Formula, System, Theory, Remark, "Mean cation Bader charge in cation layer 1 (counted from the surface, mean of both faces) [e]", "Mean cation Bader charge in cation layer 2 (counted from the surface, mean of both faces) [e]", "Mean cation Bader charge in cation layer 3 (counted from the surface, mean of both faces) [e]"
5-cation-layer free-standing (10-10) slab of hexagonal wurtzite GaN (P63mc), no adsorbates, r2SCAN+rVV10, not checked against measurements, 1.57, 1.61, 1.62